Computed values

When a top Al atom (originally bonded to 3 O) carrying 2 acnac (the surface has 2 H on its O atoms; acnac = 4-iminopent-2-en-2-olate) on adsorbate-free α-Al<sub>2</sub>O<sub>3</sub>(0001) (surface area of 1.37 nm² per cell) is calculated with r²SCAN+rVV10 (remark: a state may be metastable; crowded by its periodic images), the Bader net atomic charge (NAC) of Al is 2.60 e, the overall QTAIM (Bader) charge of the ligands is -1.73 e, the outward shift of the Al atom is 1.07 angstrom, the d<sub>min</sub>(Al–surface) is 1.81 angstrom and the N<sub>b</sub>(Al–surface), remaining is 3.
We ran r²SCAN on titanium-site aluminum (Al<sub>Ti</sub>) in rhombohedral BTO [R3m] and found that its Bader charge on Al for defect charge state q = +1 is 2.59 e and its Bader charge on Al for defect charge state q = -1 is 2.59 e.
We ran r²SCAN+rVV10 on a top Al atom (originally bonded to 5 F) carrying 2 Me2amd (the surface has 2 F fewer; Me2amd = N,N'-dimethylacetamidinate) on amorphous AlF3 (1.39 nm² cell) (remark: one site of one small amorphous model) and found that its Bader net atomic charge (NAC) of Al is 2.57 e, its overall QTAIM (Bader) charge of the ligands is -1.54 e, its outward shift of the Al atom is 0.22 angstrom, its d<sub>min</sub>(Al–surface) is 1.77 angstrom and its N<sub>b</sub>(Al–surface), remaining is 2.
When Al occupying one Ti site in a stack of orthorhombic-phase Hf<sub>0.5</sub>Zr<sub>0.5</sub>O<sub>2</sub> between (111)-oriented TiN electrodes (6.3×10¹³ cm⁻² in the electrode's outermost atomic plane at interface 1, on a site with bonds to 3 N, 1 O and 1 Zr) is calculated with HSE06 (remark: one site in one model; includes another atom's leaving its site; run without spin; unstable Bader basins), the Bader effective charge of the Al atom (negative = electrons gained) is 0.35 e.